{"formula": "Ni5Ga6", "sg": "Immm", "xc": "r2SCAN meta-GGA", "elastic constant (C11) [GPa]": 254, "elastic constant (C12) [GPa]": 138, "elastic constant (C13) [GPa]": 79.3, "elastic constant (C22) [GPa]": 202, "elastic constant (C23) [GPa]": 138, "elastic constant (C33) [GPa]": 256}